Calculated properties

w-GaN:Sc with Sc at 33.3% of cation sites, filling adjacent (0001) cation layers successively, Ga₃₂Sc₁₆N₄₈ cell relaxed to zero stress, P reversal in 48 f.u., lowest-energy path obtained with no constraints imposed by DFT-PBEsol (remark: not checked against measurements) => energy barrier to polarisation reversal, ΔEb 72.2 meV per formula unit
wurtzite AlN with B on 16.7% of the cation sites, with the dopants confined to every second basal plane, stress-free, Al40B8N48 cell, uniform polarization reversal through the layered hexagonal structure by DFT (LDA) (remark: not checked against measurements) => energy barrier to polarisation reversal, ΔEb 293.0 meV per formula unit, energy of the polarization-reversed state with respect to the starting state, for a fixed dopant arrangement -0.1 meV per formula unit